Calculated properties

the reaction RhCl(PF3)2* + BH2* → Rh(PF3)2* + BH2Cl* on Rh(100) by RPBE//rev-vdW-DF2 (remark: this method puts whole depositions too far uphill; a bond is so stretched that an adsorbate may be little more than its pieces; a ligand is bound by another atom than usual) → ΔE$_r$ (each adsorbed species calculated separately) 1.04 eV
reaction step from Zn(C$_2$H$_5$)* and PtF$_6$* to Zn(C$_2$H$_5$)F* and PtF$_5$* on the Pt(111) facet by r2SCAN+rVV10//rev-vdW-DF2 (remark: this method puts whole depositions too far uphill) → ΔE$_r$ (each adsorbed species calculated separately) -0.70 eV
the reaction EtCpH* → (EtCp)* + H* on Ir(100), EtCpH: 1-ethylcyclopentadiene by optB88-vdW//rev-vdW-DF2 (remark: not checked against measurements) → ΔE$_r$ (each adsorbed species calculated separately) -0.66 eV
reaction HfCp(NH)* → Hf(NH)* + (Cp)* on Hf/N-terminated HfN(100) by rev-vdW-DF2 (remark: this method puts whole depositions too far uphill) → ΔE$_r$ (each adsorbed species calculated separately) 1.02 eV